1. TaSiP (P4/nmm, tetragonal), on the lattice of TaSiAs: r2SCAN+SOC computed band gap 0.00 eV
2. SrCaAg₂Cu₂Si₄ (C222, orthorhombic): GGA-PBEsol (remark: without LO-TO splitting) highest zone-center phonon frequency 413 cm-1
3. NaIBr₂ (P6₃/mmc, hexagonal): WC computed band gap 1.21 eV
4. K₂ThSnSeS₃ (Pm, monoclinic): LAK computed smallest direct gap 2.000 eV
5. CdHgZn₂Se₄ (P-42m, tetragonal): GGA-PBEsol elastic constant C33 76.53 GPa, elastic constant C44 28.82 GPa, Poisson's ratio (Hill average) 0.342, longitudinal speed of sound in a polycrystal 3.691 km/s, transverse speed of sound in a polycrystal 1.809 km/s, elastic Debye temperature 206.2 K
6. ZrMoSi₂ (P2₁/m, monoclinic): PET-OMat-S (machine-learned potential) (remark: doubtful: it relaxed to a cell whose proportions differ from the given one's by over 8%) volume 15.9 Å³/atom
7. Bi₃Tl₃Se₂STe₃ (Cm, monoclinic): OFR2 formation energy -0.40 eV/atom
8. KNaLiVSe₄ (I-4, tetragonal): WC volume 26.9 Å³/atom
9. Li2CaOSe (P4/mmm): LDA hole mass (harmonic mean over directions) 0.632 m_e
10. ScRhPt2 (P4/mmm), +1% uniaxial strain along [100]: GGA-PBEsol computed band gap 0.00 eV
11. CdSc₃N (Pm-3m, cubic), on the lattice of MgSc3N: GGA-PBEsol computed band gap 0.00 eV
12. La₂Rh₃Ni (R-3m, rhombohedral): GGA-PBEsol bulk modulus 146 GPa